First-principles data

| Compound | Space group | System | Method | Remark | Result |
|---|---|---|---|---|---|
| Hf$_{6}$C$_{5}$N | C2/m, #12 | (1 3 1) surface, Hf$_{6}$C$_{5}$N termination above Hf$_{6}$C$_{5}$N | DFT-r2SCAN | - | surface energy 1.80 J/m2 |
| BaPdF$_{5}$ | C2/c, #15 | (1 0 0) surface, F termination above F and BaPdF, from the bulk band edges | DFT-HSE06 | - | electron affinity 6.11 eV |
| rutile stannic oxide | P4$_{2}$/mnm, #136 | $\mathrm{Gd_{Sn}}$ center | r2SCAN with HSE06 band edges | further charges may be stable | emission width at 300 K (electron capture at charge 0) 0.63 eV |
| Mg$_{5}$(BO$_{3}$)$_{3}$F | Pnma, #62 | $\mathrm{Vac_{O}}$ center, crystallographic site 8d, x/a = 0.01, y/b = 0.14, z/c = 0.81 | DFT-HSE06 | further charges may be stable | transition level above valence band (+2/0) 3.86 eV; transition level below conduction band (+2/0) 3.41 eV; transition level above valence band (0/-1) 6.92 eV; transition level below conduction band (0/-1) 0.35 eV; transition level above valence band (-1/-2) 7.25 eV; transition level below conduction band (-1/-2) 0.02 eV |
| C$_{18}$H$_{20}$CuN$_{4}$O$_{6}$ | P$\bar{1}$, #2 | (1 $\bar{1}$ 1) surface, H termination above OH$_{4}$ | r2SCAN+rVV10 | - | filled surface states above valence top 0.19 eV; tensile surface stress averaged over directions 0.2 N/m |
| BiSbS$_{3}$ | Pnma, #62 | $\mathrm{S_{i}}$ migration, path: the easiest | r2SCAN+rVV10 on a learned potential's paths | - | migration barrier 0.63 eV |
| tungsten sulfoselenide | P$\bar{3}$m1, #164 | (0001) surface, Se termination above W, Se and S | r2SCAN+rVV10 | - | surface energy 0.21 J/m2 |
| ZrPN₃ | No. 15 | (110) face, N termination above Zr | DFT-r2SCAN | - | surface energy 1.37 J/m2 |
| CaZn$_{2}$As$_{2}$ | P$\bar{3}$m1, #164 | $\mathrm{Zn_{i}}$ center, at the chemical potential limit most favorable to the defect | r2SCAN with HSE06 band edges | further charges may be stable | formation energy with Fermi level in mid gap 2.27 eV |
| 4H-silicon carbide | - | ($\mathrm{Ti_{Si}}$ + $\mathrm{Sc_{Si}}$) complex | DFT-HSE06 | - | binding energy (positive if they attract) (Fermi level at the valence band's top) 0.09 eV; binding energy (positive if they attract) (Fermi level at mid-gap) 0.13 eV; binding energy (positive if they attract) (Fermi level at the conduction band's bottom) 0.00 eV; binding energy (positive if they attract) (between neutral defects) 0.09 eV |
| monoclinic hafnia | P2$_{1}$/c, #14 | ($\mathrm{Sc_{Hf}}$ + $\mathrm{La_{Hf}}$) complex | DFT-HSE06 | the host may rearrange around La_Hf–Sc_Hf(0) | transition level above valence band (0/-2) 1.33 eV; transition level below conduction band (0/-2) 4.36 eV |
| Ba$_{2}$Hf$_{3}$O$_{8}$ | C2/m, #12 | $\mathrm{K_{Ba}}$ center | DD-RSH-CAM | - | transition level above valence band (+1/0) 1.98 eV; transition level below conduction band (+1/0) 5.28 eV; transition level above valence band (0/-1) 2.10 eV; transition level below conduction band (0/-1) 5.16 eV |
| La$_{2}$Pd$_{3}$ZnSn$_{4}$ | P$\bar{4}$m2, #115 | (0 0 1) surface, La termination above Sn | DFT-r2SCAN | - | work function 2.49 eV |
| ZrF4 | P42/m | F and Zr on each other's sites, charge: 0 | DFT-r2SCAN | ends as another defect, in which an exchanged atom lies far from the site that it was given | energy to exchange two nearby atoms 6.89 eV |
| Ba$_{4}$AuGa | P4/mmm, #123 | (1 0 1) surface, half a plane of AuGa termination above 2 Ba | r2SCAN+rVV10 | - | outer atoms move out from slab middle (Au) -0.60 Å; outer atoms move out from slab middle (Ga) -0.68 Å |
| yttrium molybdate | Pba2, #32 | (1 0 0) surface, O (out of 4 O) termination above O, half a plane of Y$_{2}$Mo$_{2}$O$_{2}$, 3 O (out of 4 O) and O, from the bulk band edges | DFT-r2SCAN | - | electron affinity 3.86 eV |